Calculations on Ba3La6CoCu2 (space group No. 162) with PET-OMat-S (machine-learned potential) yield a V/N of 39 Å^3/atom. Calculations on CaGaBSnO6 (space group No. 146) with GGA-PBEsol yield a V/N of 12 Å^3/atom. With HSE, we obtain for ScAuSnS4 (space group No. 74) a V/N of 22 Å^3/atom. Calculations on MgMnAu2 (space group No. 225) with GGA-PBEsol yield a V/N of 16 Å^3/atom. With r²SCAN, we obtain for Ag2CdGeSTe3 (space group Cm) a V/N of 30 Å^3/atom. With GGA-PBEsol, we obtain for CaMg2SbAs (space group No. 156) a V/N of 25 Å^3/atom. Calculations on HfPt6Ga (space group No. 123) with SevenNet-l3i5 (machine-learned potential) yield a V/N of 16 Å^3/atom. With GGA-PBEsol, we obtain for Cd3Y3Au2Ag (space group No. 189) a V/N of 22 Å^3/atom. Calculations on Ti4Ag3Au3 (space group Cmmm) with GGA-PBEsol yield a V/N of 17 Å^3/atom. With PET-OMat-S (machine-learned potential), we obtain for NbNi2Zn3 (space group No. 123) a V/N of 13 Å^3/atom. Calculations on Bi2VSbO8 (space group No. 82) with vdW-DF3-opt1 yield a V/N of 13 Å^3/atom. With GGA-PBEsol, we obtain for Sc4Li2Al3Ga (space group No. 38) a V/N of 19 Å^3/atom.